Simulation summary

compound & symmetry & case & method & remark & result & measured \\
\hline
AlN with 6% GaN, doped with 10^16.2 cm⁻³ Mg, grown at 950 °C with anion share 1 & - & - & VASP (PBEsol with hybrid band edges) & - & acceptor level 1.18 eV & - \\
Sr$_{2}$CuO$_{2}$Cl & R-3m, rhombohedral & - & r2SCAN+rVV10 & - & formation energy -2.42 eV/atom & - \\
Y7S8 & Fm-3m & - & r2SCAN+rVV10 & - & formation energy -2.38 eV/atom & - \\
Bi2ThO4Cl2 & I4/mmm & - & HSE06 hybrid DFT & - & calculated least direct gap 4.07 eV & - \\
SiO2 & C2/m & (201) surface & r2SCAN+rVV10 & may be polar & surface energy 1.80 J/m2 & SiO2 (phase not stated): mean surface energy = 0.287 J/m² (surface free energy in vacuo) \\
Li$_{3}$BiS$_{4}$ & P6$_{3}$/mmc, hexagonal & - & HSE06 hybrid DFT & - & calculated band gap 1.86 eV & - \\
BaMgGe & P4/nmm, tetragonal & - & r2SCAN meta-GGA & - & density 4.51 g/cm³; cohesive energy 3.19 eV/atom; states at Fermi level 0.08 per eV per atom & density = 4.56 g/cm³ (anti-PbFCl type, from cell volume, X-ray) \\
PaTe & Pm-3m & - & r2SCAN+rVV10 & - & density 11.19 g/cm³; energy above competing phases 36 meV/atom; cohesive energy 5.48 eV/atom; states at Fermi level 0.98 per eV per atom & - \\